{"compound": "clean (0001) surface of ruthenium", "system": "reaction [C4H12O3Si]* + Ru(tmm)(CO)3 → [C4H12O3Si]Ru(tmm)(CO)2* + CO (Ru(tmm)(CO)3 = tricarbonyl(trimethylenemethane)ruthenium) at a full inhibitor layer of butyltrihydroxysilane (bound by Si(nBu)(OH)3 → SiC4H11O3* + ½ H2; 5.1 per nm²), slab cell with a surface area of 1.57 nm²", "method": "r2SCAN+rVV10", "remark": "not checked against measurements; from a constrained structure, not a true saddle", "transition-state energy referenced to the reactants at infinite separation [eV]": 4.34, "transition-state energy relative to the adsorbed state [eV]": 4.76}
{"compound": "W native oxide, modeled as a-WO3 with 4.1 OH/nm²", "system": "reaction O-H* + MoCl5 → O-MoCl4* + HCl at a full inhibitor layer of 3-hexyne (bound by hexyne + H* → C6H11*; 2.7 per nm²), less one molecule per cell,, 1.46 nm² surface unit cell, gas-phase pressure of 10 Pa", "method": "transition-state theory on r2SCAN+rVV10", "remark": "not checked against measurements; from a constrained structure, not a true saddle; one patch of a glass that a learned potential made; the products lie above the transition state; with estimated vibrations", "activation energy for reaction out of the adsorbed state from the Arrhenius equation at 400 °C [eV]": 0.97, "log10 of the frequency factor for reaction of the adsorbed molecule in s⁻¹ at 400 °C": 14.0, "common logarithm of the forward reaction rate coefficient (per second, from the adsorbed state) at 400 °C": 6.8, "log10 of the reactive sticking coefficient at 400 °C": -5.2}
{"compound": "methylated amorphous SiO2 with 2.8 Si-CH3/nm² and 1.4 OH/nm² (model of SiOCH)", "system": "reaction O-H* + Cu(dmap)2 → O-Cu(dmap)* + Hdmap (Cu(dmap)2 = bis(1-dimethylamino-2-propoxo)copper), 1.45 nm² surface unit cell, gas-phase pressure of 10 Pa", "method": "transition-state theory on HSE06-D3(BJ)//r2SCAN+rVV10", "remark": "not checked against measurements; one patch of a glass that a learned potential made; the slab may have a lower form", "EA (Arrhenius) for volatile product desorption at 250 °C [eV]": 0.92, "lg(k_des/s⁻¹) for gaseous product desorption, T = 250 °C": 10.4}
{"compound": "clean (110) surface of molybdenum", "system": "MoO2Cl2 adsorbed on a full inhibitor layer of 1,3-diisopropylimidazol-2-ylidene (bound by IiPr → C9H15N2* + ½ H2; 2.0 per nm²), slab cell with a surface area of 1.54 nm²", "method": "r2SCAN+rVV10", "remark": "the adsorbed precursor is ionized, so this holds only at about one per cell; the reference layer relaxed to a lower form", "nearest-neighbour distance from the molecule's Mo to inhibitor H [Å]": 2.83, "height of the precursor's Mo relative to the undisturbed layer's topmost non-H atom [Å]": 0.6, "net Bader charge of the adsorbed molecule [e]": -0.80}
{"compound": "clean (110) surface of tungsten", "system": "(cyclopentadienyl)tris(dimethylamido)hafnium adsorbed on a full inhibitor layer of butanethiol (bound by BuSH → C4H9S* + ½ H2; 6.1 per nm²), slab cell with a surface area of 1.48 nm²", "method": "transition-state theory on optB88-vdW//r2SCAN+rVV10", "remark": "not checked against measurements; with estimated vibrations", "log10 of the first-order rate constant for molecular desorption in s⁻¹ at 150 °C": 11.8}
{"compound": "TiN(111) with 1 ML of O in the next N positions and H on 1/3 of the O, holding the O-MoOF3* left by O-H* + MoOF4 → O-MoOF3* + HF", "system": "H2 adsorbed, 0.93 nm² surface unit cell, gas-phase pressure of 10 Pa", "method": "transition-state theory on optB88-vdW//r2SCAN+rVV10", "remark": "not checked against measurements", "log10 θ_mol,eq (fractional, non-reactive) at 250 °C": -6.5}
{"compound": "amorphous MoO3 with 4.1 OH/nm² (model of the native oxide on Mo)", "system": "bis(ethylcyclopentadienyl)ruthenium adsorbed on a full inhibitor layer of butanethiol (bound by BuSH + OH* → C4H9S* + H2O; 4.1 per nm²), slab cell with a surface area of 1.46 nm²", "method": "transition-state theory on rev-vdW-DF2//r2SCAN+rVV10", "remark": "not checked against measurements; one patch of a glass that a learned potential made; with estimated vibrations", "kB T² d ln k_des/dT for molecular desorption at 250 °C [eV]": 0.72, "log10 of the first-order rate constant for molecular desorption in s⁻¹ at 150 °C": 9.7, "log10 of the first-order rate constant for molecular desorption in s⁻¹ at 250 °C": 11.3, "log10 of the first-order rate constant for molecular desorption in s⁻¹ at 350 °C": 12.4}
{"compound": "H/Si(100)-(2×1) at one H per dimer atom", "system": "reaction Si-H* + MoOCl4 → Si-Cl* + MoHOCl3, 1.18 nm² surface unit cell, gas-phase pressure of 10 Pa", "method": "transition-state theory on HSE06-D3(BJ)//r2SCAN+rVV10", "remark": "r2SCAN+rVV10 missed its lab check on sticking probabilities; an electron probably moves on adsorption; its electronic state is in doubt", "log10 of the net rate per site in s⁻¹ at 150 °C, for this reaction in the absence of competing ones": 0.3, "log10 of the net rate per site in s⁻¹ at 250 °C, for this reaction in the absence of competing ones": 0.2, "log10 of the net rate per site in s⁻¹ at 350 °C, for this reaction in the absence of competing ones": 0.1, "log10 of the net rate per site in s⁻¹ at 450 °C, for this reaction in the absence of competing ones": 0.0}
{"compound": "pristine cubic TaN(100), distorted", "system": "reaction Hf(NMe2)4 → C8H23HfN4* + H* (by C-H scission, on the surface's metal atoms; Hf(NMe2)4 = tetrakis(dimethylamido)hafnium), slab cell with a surface area of 1.54 nm²", "method": "r2SCAN+rVV10", "remark": "this method missed its lab check on barriers; a structure isn't fully relaxed; includes a rearrangement of the surface; the ideal slab's distortion is peculiar to this cell", "transition-state energy relative to the adsorbed state [eV]": 0.92}
{"compound": "clean (0001) surface of cobalt", "system": "reaction C4H10O3P* + H2O → BuPO3H2 + OH* at a full inhibitor layer of butylphosphonic acid (bound by BuPO3H2 → PC4H10O3* + ½ H2; 5.4 per nm²), 1.47 nm² surface unit cell, gas-phase pressure of 10 Pa", "method": "transition-state theory on r2SCAN+rVV10", "remark": "this method missed its lab check on layers' densities and losses; a lower path may exist; a structure isn't fully relaxed; the loss may only thin the layer", "log10 of the net rate per site in s⁻¹ at 150 °C, for this reaction in the absence of competing ones": -7.6, "log10 of the net rate per site in s⁻¹ at 250 °C, for this reaction in the absence of competing ones": -6.0, "log10 of the net rate per site in s⁻¹ at 350 °C, for this reaction in the absence of competing ones": -5.0, "log10 of the net rate per site in s⁻¹ at 450 °C, for this reaction in the absence of competing ones": -4.2}
{"compound": "β-Si3N4(0001) slab with coverages of 6.0 nm⁻² for Si-H and 6.0 nm⁻² for NH", "system": "reaction N-H* + Ru(EtCp)2 → N-Ru(EtCp)* + EtCpH (Ru(EtCp)2 = bis(ethylcyclopentadienyl)ruthenium), slab cell with a surface area of 1.50 nm²", "method": "r2SCAN+rVV10", "remark": "not checked against measurements; other bonds change too", "reaction energy between isolated reactants and isolated products [eV]": 1.54}
{"compound": "OH-terminated disordered RuO2 layer on Ru(0001) at 3.8 OH/nm², modelling native ruthenium oxide", "system": "reaction [C2H3O2]* + Ru(EtCp)2 → EtCp* + [C2H3O2]Ru(EtCp)* (Ru(EtCp)2 = bis(ethylcyclopentadienyl)ruthenium) at a full inhibitor layer of acetic acid (bound by AcOH + OH* → C2H3O2* + H2O; 3.8 per nm²), less one molecule per cell,, 1.57 nm² surface unit cell, gas-phase pressure of 10 Pa", "method": "transition-state theory on r2SCAN+rVV10", "remark": "not checked against measurements; a product has no bond to the surface, and might desorb; from a constrained structure, not a true saddle; one patch of a glass that a learned potential made; the product can fall back, so it assumes a further step that takes 1 s; the reference layer relaxed to a lower form; with estimated vibrations", "log10 of the net rate per site in s⁻¹ at 150 °C, for this reaction in the absence of competing ones": -30.6, "log10 of the net rate per site in s⁻¹ at 250 °C, for this reaction in the absence of competing ones": -27.6, "log10 of the net rate per site in s⁻¹ at 350 °C, for this reaction in the absence of competing ones": -25.5}
{"compound": "clean (111) surface of copper", "system": "reaction Ru(C6H6)(chd) → Ru(chd)* + C6H6* (Ru(C6H6)(chd) = (benzene)(1,3-cyclohexadiene)ruthenium), 0.88 nm² surface unit cell, gas-phase pressure of 10 Pa", "method": "transition-state theory on optB88-vdW//r2SCAN+rVV10", "remark": "r2SCAN+rVV10 missed its lab check on sticking probabilities; a by-product's leaving isn't counted; a structure isn't fully relaxed; crowded by its periodic images; from a constrained structure, not a true saddle; with estimated vibrations", "log10 of the net rate per site in s⁻¹ at 150 °C, for this reaction in the absence of competing ones": -9.7, "log10 of the net rate per site in s⁻¹ at 250 °C, for this reaction in the absence of competing ones": -8.0, "log10 of the net rate per site in s⁻¹ at 350 °C, for this reaction in the absence of competing ones": -7.1, "log10 of the net rate per site in s⁻¹ at 450 °C, for this reaction in the absence of competing ones": -7.5}
{"compound": "amorphous HfO2 with 6.7×10¹⁴ OH/cm²", "system": "reaction MoO2Cl2 → MoO2Cl* + Cl* at a full inhibitor layer of acetylacetone (enol) (bound by Hacac + OH* → C5H7O2* + H2O; 3.3 per nm²), less one molecule per cell,, 1.19 nm² surface unit cell, gas-phase pressure of 10 Pa", "method": "transition-state theory on HSE06-D3(BJ)//r2SCAN+rVV10", "remark": "not checked against measurements; from a constrained structure, not a true saddle; one patch of a glass that a learned potential made; the inhibitors move aside, over an unknown barrier; the top may be a constrained point on the way into the layer; the top of the way in, as none of the reaction's own was located; with estimated vibrations", "common logarithm of the forward reaction rate coefficient (per second, from the adsorbed state) at 400 °C": 5.0}
{"compound": "amorphous Ta2O5 with 4.7 OH per nm², carrying the product of O-H* + Ru(EtCp)(dmpd) → O-Ru(EtCp)* + Hdmpd", "system": "reaction Ru(EtCp)* + H2 → RuH* + EtCpH, 1.27 nm² cell", "method": "rev-vdW-DF2//r2SCAN+rVV10", "remark": "not checked against measurements; a bond of the adsorbed molecule is much longer than in the gas; from a constrained structure, not a true saddle; one patch of a glass that a learned potential made; the precursor's own reaction is doubtful; the slab has a lower form", "transition-state energy relative to the adsorbed state [eV]": 0.77}
{"compound": "wurtzite CoO(0001) with 5.7 bridging OH per nm² (a model of cobalt's native oxide), carrying the product of MoOF4 → MoOF3* + F*", "system": "H2 adsorbed, slab cell with a surface area of 1.40 nm²", "method": "transition-state theory on optB88-vdW//r2SCAN+rVV10", "remark": "not checked against measurements; the precursor's own reaction is doubtful; this method nearly closes the oxide's gap", "kB T² d ln k_des/dT for molecular desorption at 250 °C [eV]": 0.02, "log10 of the first-order rate constant for molecular desorption in s⁻¹ at 150 °C": 12.6, "log10 of the first-order rate constant for molecular desorption in s⁻¹ at 250 °C": 12.7, "log10 of the first-order rate constant for molecular desorption in s⁻¹ at 350 °C": 12.7, "log10 of the first-order rate constant for molecular desorption in s⁻¹ at 450 °C": 12.7}